| Formula | Symmetry | Case | Method | Remark | Result |
|---|---|---|---|---|---|
| tetragonal Ru2Co3Au3 | P4mm, No. 99 | +2% [100] uniaxial strain | MACE-MPA-0 (machine-learned potential) | - | energy relative to the unstrained cell 1.958 meV/atom; uniaxial stress, positive in tension 2.175 GPa |
| Pb2CGe | P63mc | +3.6% uniaxial strain along [1-100] | MACE-MPA-0 (machine-learned potential) | - | energy relative to the unstrained cell 4.565 meV/atom; uniaxial stress, positive in tension 1.679 GPa |
| Al4P2AsSb | Pmm2 | +1.5% uniaxial strain along [100], other dimensions held | DFT-PBE | - | energy relative to the unstrained cell 2.032 meV/atom; uniaxial stress, positive in tension 1.867 GPa |
| rhombohedral CsTlPb2F6 | R3, No. 146 | (0001)-plane biaxial strain: +0.5% | DFT-PBE | - | energy relative to the unstrained cell 0.067 meV/atom; mean in-plane stress, positive in tension 0.226 GPa |
| Ba2TiSnO6 | Fm-3m | -2.4% biaxial strain in the (001) plane | rigid-ion Morse (force field) | - | energy relative to the unstrained cell 12.69 meV/atom; mean in-plane stress, positive in tension -6.600 GPa |
| SrPbZr2O6 | Pmm2 | -0.8% biaxial strain in the (010) plane | MACE-MPA-0 (machine-learned potential) | - | energy relative to the unstrained cell 1.496 meV/atom; mean in-plane stress, positive in tension -2.032 GPa |
| trigonal MgZn3O4 | P3m1, No. 156 | (0001)-plane biaxial strain: -3.6% | DFT-PBEsol | - | energy relative to the unstrained cell 21.96 meV/atom; mean in-plane stress, positive in tension -8.259 GPa |
| orthorhombic SiGe | Pnma, No. 62 | +1% [010] uniaxial strain | Tersoff (force field) | - | energy relative to the unstrained cell 0.931 meV/atom; uniaxial stress, positive in tension 1.411 GPa |
| V2MnCoAs2 | R3m | -4.5% biaxial strain in the (11-20) plane | PET-OMat-S (machine-learned potential) | - | energy relative to the unstrained cell 60.69 meV/atom; mean in-plane stress, positive in tension -16.47 GPa |
| GeSi3 | P-6m2 | +0.75% biaxial strain in the (11-20) plane | PET-OMAD-S (machine-learned potential) | - | energy relative to the unstrained cell 1.312 meV/atom; mean in-plane stress, positive in tension 1.332 GPa |
| orthorhombic Cu2AlGaO4 | Imm2, No. 44 | (001)-plane biaxial strain: +0.5% | DFT-PBEsol | - | energy relative to the unstrained cell 0.612 meV/atom; mean in-plane stress, positive in tension 2.145 GPa |
| monoclinic In6AlAs7 | Cm, No. 8 | -1.6% [100] uniaxial strain | MACE-MPA-0 (machine-learned potential) | - | energy relative to the unstrained cell 0.814 meV/atom; uniaxial stress, positive in tension -0.550 GPa |
| hexagonal K2HgAs | P63/mmc, No. 194 | (10-10)-plane biaxial strain: +2% | PET-MAD-S 1.6 (machine-learned potential) | - | energy relative to the unstrained cell 1.465 meV/atom; mean in-plane stress, positive in tension 0.371 GPa |
| monoclinic BeZnSTe | Cm, No. 8 | (001)-plane biaxial strain: +1.6% | MACE-MPA-0 (machine-learned potential) | - | energy relative to the unstrained cell 3.079 meV/atom; mean in-plane stress, positive in tension 1.443 GPa |
| HfSnSe4 | - | sheet, -2% uniaxial strain along a shortest lattice vector | DFT-PBE | doubtful | energy relative to the unstrained cell 3.448 meV/atom |
| monoclinic La2SO6 | C2/c, No. 15 | (010)-plane biaxial strain: +1.6% | CHGNet 0.3.0 (machine-learned potential) | - | energy relative to the unstrained cell 2.580 meV/atom; mean in-plane stress, positive in tension 1.808 GPa |